First-principles data

Q: What does ωB97M-V/SMD//B3LYP-D4 give for the second transition state in the aqueous oxidation of the Si-Si bond of SiH-Si under the dimer of a nine-atom cage cut from Si(100) and capped with H (a cluster model of silicon) by H2O2 (3 further explicit waters, etchant at 1 mol/L, multistep oxidation; at this point: Si-O forms, Si-Si breaks, O-O breaks and 2 H transfers)?
A: The bond order (Wiberg) of the Si–Si linkage to the departing fragment is 0.70, the charge of the central Si in Knizia's intrinsic atomic orbital scheme is 0.02 e, the intrinsic atomic orbital (IAO) charge of the departing silicon is 0.59 e and the Wiberg bond order of the Si–O bond being formed is 0.17.

Q: What does ωB97M-V/SMD//B3LYP-D4 give for the second transition state in the aqueous oxidation of the Si-Si bond of SiH2(OH)-SiH2F (a cluster model of silicon) by H2O2 (3 further explicit waters, etchant at 1 mol/L, multistep oxidation; at this point: Si-O forms, Si-Si breaks, O-O breaks and 2 H transfers)?
A: The bond order (Wiberg) of the Si–Si linkage to the departing fragment is 0.71, the charge of the central Si in Knizia's intrinsic atomic orbital scheme is 0.74 e, the intrinsic atomic orbital (IAO) charge of the departing silicon is 1.07 e and the Wiberg bond order of the Si–O bond being formed is 0.14.

Q: What does ωB97M-V/SMD//B3LYP-D4 give for the intermediate in the aqueous oxidation of the Si-Si bond of SiH2(OH)-SiH2F (a cluster model of silicon) by peracetic acid (3 further explicit waters, etchant at 1 mol/L, multistep oxidation; at this point: with the bond whole)?
A: The bond order (Wiberg) of the Si–Si linkage to the departing fragment is 0.92, the charge of the central Si in Knizia's intrinsic atomic orbital scheme is 0.77 e and the intrinsic atomic orbital (IAO) charge of the departing silicon is 0.89 e.

Q: What does ωB97M-V/SMD//B3LYP-D4 give for aqueous SiH3-SiH3 (pre-attack state, target bond denoted by the dash)?
A: The bond order (Wiberg) of the Si–Si linkage to the departing fragment is 1.01, the charge of the central Si in Knizia's intrinsic atomic orbital scheme is 0.39 e, the intrinsic atomic orbital (IAO) charge of the departing silicon is 0.39 e, the E(HOMO) is -10.248 eV and the LUMO eigenvalue (state may have diffuse character) is 1.155 eV.

Q: What does ωB97M-V/SMD//B3LYP-D4 give for the aqueous species Si(SiH3)(OH)2–SiH3 (pre-attack state, target bond denoted by the dash)?
A: The bond order (Wiberg) of the Si–Si linkage to the departing fragment is 0.93, the charge of the central Si in Knizia's intrinsic atomic orbital scheme is 1.08 e, the intrinsic atomic orbital (IAO) charge of the departing silicon is 0.33 e, the E(HOMO) is -9.265 eV and the LUMO eigenvalue (state may have diffuse character) is 0.773 eV.

Q: What does ωB97M-V/SMD//B3LYP-D4 give for the second transition state in the aqueous cleavage of the Si-Si bond of Si(SiH3)(PH2)(OH)-SiH3 (a cluster model of silicon with phosphorus) by HF (3 further explicit waters, etchant at 1 mol/L, associative path; at this point: Si-Si breaks and 2 H transfers)?
A: The bond order (Wiberg) of the Si–Si linkage to the departing fragment is 0.13, the charge of the central Si in Knizia's intrinsic atomic orbital scheme is 1.20 e and the intrinsic atomic orbital (IAO) charge of the departing silicon is -0.25 e.

Q: What does ωB97M-V/SMD//B3LYP-D4 give for the intermediate in the aqueous oxidation of the Si-Si bond of SiH(SiH3)(OH)-SiH3 (a cluster model of silicon) by HO2⁻ (3 further explicit waters, etchant at 1 mol/L, multistep oxidation; at this point: adduct)?
A: The bond order (Wiberg) of the Si–Si linkage to the departing fragment is 0.89, the charge of the central Si in Knizia's intrinsic atomic orbital scheme is 0.81 e and the intrinsic atomic orbital (IAO) charge of the departing silicon is 0.30 e.

Q: What does ωB97M-V/SMD//B3LYP-D4 give for the first intermediate in the aqueous cleavage of the Si-Si bond of Si(OH)2-Si on an edge of a ten-atom cage cut from silicon and capped with H, as on a (100) face (a cluster model of silicon) by HF (3 further explicit waters, etchant at 1 mol/L, associative path; at this point: adduct)?
A: The bond order (Wiberg) of the Si–Si linkage to the departing fragment is 0.76, the charge of the central Si in Knizia's intrinsic atomic orbital scheme is 1.24 e, the intrinsic atomic orbital (IAO) charge of the departing silicon is -0.11 e and the bond order (Wiberg) of the new Si–F linkage is 0.40.

Task: estimate the ωB97M-V/SMD//B3LYP-D4 result for the transition state in the aqueous cleavage of the Si-Si bond of SiH2(SiH3)-SiH3 (a cluster model of silicon) by water (helped by HF) (3 further explicit waters, etchant at 1 mol/L, direct path with no adduct; at this point: Si-O forms, Si-Si breaks and 4 H transfers).
Answer: bond order (Wiberg) of the Si–Si linkage to the departing fragment 0.13, charge of the central Si in Knizia's intrinsic atomic orbital scheme 0.78 e, intrinsic atomic orbital (IAO) charge of the departing silicon -0.11 e and Wiberg bond order of the Si–O bond being formed 0.64

Q: What does ωB97M-V/SMD//B3LYP-D4 give for the intermediate in the aqueous cleavage of the Si-Si bond of Si(OH)3-SiH3 (a cluster model of silicon) by HF2⁻ (3 further explicit waters, etchant at 1 mol/L, associative path; at this point: adduct)?
A: The bond order (Wiberg) of the Si–Si linkage to the departing fragment is 0.87, the charge of the central Si in Knizia's intrinsic atomic orbital scheme is 1.56 e, the intrinsic atomic orbital (IAO) charge of the departing silicon is 0.27 e and the bond order (Wiberg) of the new Si–F linkage is 0.43.

Q: What does ωB97M-V/SMD//B3LYP-D4 give for the first intermediate in the aqueous oxidation of the Si-Si bond of SiH2(OH)-Si(SiH3)2GeH3 (a cluster model of SiGe) by H2O2 (3 further explicit waters, etchant at 1 mol/L, multistep oxidation; at this point: adduct)?
A: The bond order (Wiberg) of the Si–Si linkage to the departing fragment is 0.87, the charge of the central Si in Knizia's intrinsic atomic orbital scheme is 0.94 e and the intrinsic atomic orbital (IAO) charge of the departing silicon is -0.19 e.

Task: estimate the ωB97M-V/SMD//B3LYP-D4 result for the first transition state in the aqueous cleavage of the Si-Si bond of Si(OH)3-SiH3 (a cluster model of silicon) by HF (2 further explicit waters, etchant at 1 mol/L, associative path; at this point: Si-F forms and 2 H transfers).
Answer: bond order (Wiberg) of the Si–Si linkage to the departing fragment 0.87, charge of the central Si in Knizia's intrinsic atomic orbital scheme 1.55 e, intrinsic atomic orbital (IAO) charge of the departing silicon 0.27 e and Wiberg bond order of the Si–F bond being formed 0.35